Calculated properties

With GGA-PBEsol, we obtain for a (0001) slab of Ag3Ga2 (thickness ≈ 11 Å, In substituted for the outermost Ga) a work function φ of 4.0 eV.